Ni2In3 in P-3m1
functional: DFT (PBEsol)
density of states within about 0.4 eV of the Fermi energy: 0.357 states/eV per atom

ZrTiSi2 in Pmn21, bismuth atom occupying a silicon lattice site (next to 2 Si, 4 Ti and 3 Zr), 1 of 16 replaced
functional: DFT (PBE)
density of states within about 0.4 eV of the Fermi energy: 0.407 states/eV per atom